MACE-MPA-0 (machine-learned potential) run on cubic ordered Sn0.5Si0.5 (space group No. 216) finished: Voigt–Reuss–Hill shear modulus = 26.13 GPa, isotropic Young's modulus in the Voigt–Reuss–Hill (VRH) scheme = 69.68 GPa, ΔE_mix vs. Fd-3m Si and Fd-3m Sn = 143.2 meV/atom, Poisson's ratio (Hill) = 0.334, polycrystalline longitudinal sound velocity = 4.839 km/s, aggregate shear-wave velocity V_S = 2.419 km/s
GFN1-xTB (tight binding) run on trigonal Al6GaBAs8 (space group No. 156) finished: Voigt–Reuss–Hill shear modulus = 28.01 GPa, isotropic Young's modulus in the Voigt–Reuss–Hill (VRH) scheme = 74.52 GPa, second-order elastic constant C11 = 111.7 GPa, second-order elastic constant C12 = 62.03 GPa, second-order elastic constant C13 = 39.98 GPa, second-order elastic constant C33 = 151.4 GPa